Calculated properties

At the r²SCAN level, CaGa3B4O12 in R32 shows a magnetic polarization J of 0.060 T and a spin polarization P at the Fermi energy of -99 %.
At the r²SCAN level, AgMgLaCa in P4mm shows a magnetic polarization J of 0.028 T and a spin polarization P at the Fermi energy of 13 %.
At the r²SCAN level, Rb6AsF12 in R-3 shows a magnetic polarization J of 0.025 T and a spin polarization P at the Fermi energy of -100 %.
At the r2SCAN+rVV10 level, C10H18N2NiO8 in P21/c shows a magnetic polarization J of 0.067 T.
At the r2SCAN+rVV10 level, FeVSe2 in P-4m2 shows a magnetic polarization J of 0.14 T and a spin polarization P at the Fermi energy of -100 %.
At the r²SCAN level, Al3La3Si in Imm2 shows a magnetic polarization J of 0.070 T and a spin polarization P at the Fermi energy of 35 %.
According to r2SCAN+U, Co2Fe3WP6O24 in R3 has a magnetic polarization J of 0.11 T.
At the r2SCAN+U level, Fe-langasite NbFe3Sr3Si2O14 shows a magnetic polarization J of 0.19 T.
According to r²SCAN, Sc8C3As2 in C2/m has a magnetic polarization J of 0.10 T and a spin polarization P at the Fermi energy of 3 %.
At the r²SCAN level, ScFeCo2 in R-3m shows a magnetic polarization J of 1.04 T and a spin polarization P at the Fermi energy of -55 %.
At the r2SCAN+U level, CoZnBaF6 in C2/c shows a magnetic polarization J of 0.25 T.
At the r²SCAN level, Ga2La5Te in I4/mcm shows a magnetic polarization J of 0.059 T and a spin polarization P at the Fermi energy of 10 %.
According to r²SCAN, SnNi5Lu in Pnma has a magnetic polarization J of 0.14 T and a spin polarization P at the Fermi energy of -22 %.
According to r2SCAN+U, MoTl2NaF6 in Fm-3m has a magnetic polarization J of 0.22 T.
According to r²SCAN, Ba8AuZn2 in C2/m has a magnetic polarization J of 0.012 T and a spin polarization P at the Fermi energy of -3 %.
According to r2SCAN+U+rVV10, FeMnCl6 in C2/m has a magnetic polarization J of 0.065 T.
At the r²SCAN level, Y6Cu11O24 in P-1 shows a magnetic polarization J of 0.077 T.
According to r²SCAN, Ta2Am5O12 in C2/m has a magnetic polarization J of 1.28 T and a spin polarization P at the Fermi energy of 100 %.
According to r²SCAN, Al3Ba8 in P-1 has a magnetic polarization J of 0.024 T and a spin polarization P at the Fermi energy of 94 %.
At the r2SCAN+U level, NiRb3Cs3F8 in R-3m shows a magnetic polarization J of 0.065 T.
At the r²SCAN level, GaAuTi2 in P4/mmm shows a magnetic polarization J of 0.34 T and a spin polarization P at the Fermi energy of 29 %.
According to r2SCAN+U, ScNi2PbO6 in R3 has a magnetic polarization J of 0.32 T and a spin polarization P at the Fermi energy of 100 %.
According to r²SCAN, Au2Rb5I in I4/mcm has a magnetic polarization J of 0.031 T and a spin polarization P at the Fermi energy of 15 %.
At the r²SCAN level, NiEu2H6 in I4/mmm shows a magnetic polarization J of 1.79 T and a spin polarization P at the Fermi energy of 82 %.
At the r²SCAN level, RhNi4Ti in F-43m shows a magnetic polarization J of 0.31 T and a spin polarization P at the Fermi energy of -52 %.
According to r2SCAN+U, NpIn3Br6 in P21/c has a magnetic polarization J of 0.13 T.
At the r2SCAN+rVV10 level, SnUIn2Cl8 in P-1 shows a magnetic polarization J of 0.064 T.
According to r²SCAN, Al3RuSc12 in P4/mmm has a magnetic polarization J of 0.009 T and a spin polarization P at the Fermi energy of 5 %.
According to r2SCAN+U, FeCoNiO4 in Imma has a magnetic polarization J of 0.51 T.
At the r²SCAN level, LiBi2PtO6 in P21/c shows a magnetic polarization J of 0.055 T and a spin polarization P at the Fermi energy of 3 %.
At the r²SCAN level, MoPt6Al in P4/mmm shows a magnetic polarization J of 0.12 T and a spin polarization P at the Fermi energy of 44 %.
According to r2SCAN+U, UCaCsCl6 in P-31c has a magnetic polarization J of 0.10 T.